crystal & space group & functional & result \\
\hline
tetragonal Pd$_{5}$AuIn$_{4}$ & P4/mmm, tetragonal & PBEsol+DMFT & largest screened d-shell local moment in the paramagnetic phase 0.012 μ_B; largest instantaneous d-electron local moment 0.630 μ_B; quasi-particle mass in units of the bare band mass 1.005 \\
TaMnPt2 & I4/mmm & PBEsol+DMFT & largest screened d-shell local moment in the paramagnetic phase 2.872 μ_B; largest instantaneous d-electron local moment 3.190 μ_B \\